Computed values

Task: estimate the DFT (r2SCAN) result for the orthorhombic Ni<sub>3</sub>Ga<sub>2</sub>Si<sub>4</sub>(051) surface (Immm) (no spin).
Answer: surface energy 1.43 J m⁻²

Task: estimate the DFT (r2SCAN) result for the trigonal Ta<sub>2</sub>ZnN(0001) surface (P-3m1).
Answer: surface energy 1.24 J m⁻²

Task: estimate the DFT (r2SCAN) result for TiFePt2 (I4/mmm).
Answer: heat of formation -0.78 eV/atom

Task: estimate the hybrid DFT (HSE06) result for rhombohedral Lu<sub>3</sub>AlO<sub>6</sub> (R-3).
Answer: calculated direct gap E<sub>g</sub>^dir 6.31 eV and calculated fundamental gap including spin–orbit effects 6.11 eV

Task: estimate the DFT (r2SCAN) result for monoclinic HgPtO<sub>2</sub> (P2<sub>1</sub>/c).
Answer: crystallographic density D<sub>x</sub> 11.85 g/cc, decomposition energy ΔE<sub>d</sub> (compound minus competing phases) 62 meV atom⁻¹ and cohesive energy E<sub>c</sub> 3.43 eV/atom

Task: estimate the hybrid DFT (HSE06) result for trigonal BaSe<sub>3</sub>S<sub>4</sub> (P3).
Answer: calculated direct gap E<sub>g</sub>^dir 2.22 eV

Task: estimate the DFT (r2SCAN) result for rhombohedral Sr<sub>3</sub>Sn<sub>2</sub>Se<sub>2</sub>S<sub>3</sub> (R-3m).
Answer: magnetization M 0.00 Bohr magnetons per atom

Q: What does hybrid DFT (HSE06) give for monoclinic K<sub>4</sub>CuCl<sub>5</sub> (P2/c)?
A: The calculated bandgap energy is 4.72 eV.

Q: What does DFT (r2SCAN) give for TiPt6Sn (R-3m)?
A: The crystallographic density D<sub>x</sub> is 17.68 g/cc, the decomposition energy ΔE<sub>d</sub> (compound minus competing phases) is 38 meV atom⁻¹, the cohesive energy E<sub>c</sub> is 5.88 eV/atom and the Fermi-level density of states is 0.19 per eV per atom.

Q: What does GW (G0W0 from r²SCAN) give for orthorhombic GeNb<sub>2</sub>Mo<sub>2</sub>S<sub>8</sub> (Cmce) (start: r²SCAN)?
A: The calculated bandgap energy is 0.98 eV.

Task: estimate the DFT (r2SCAN) result for monoclinic RbHf<sub>6</sub>N<sub>8</sub> (P2/m).
Answer: mean specific surface energy of the Wulff polyhedron 0.62 J m⁻², percentage of total facet area from the dominant form in the equilibrium morphology 71 %, equilibrium morphology flatness 5.09, elongation of the equilibrium crystal habit 1.03, Wulff shape sphericity Ψ 0.58 and formation energy E<sub>f</sub> of 5 nm NPs -1.599 eV/atom

Q: What does DFT (r2SCAN) give for hexagonal TiAuAl (P6<sub>3</sub>/mmc)?
A: The bulk elastic modulus is 137 GPa.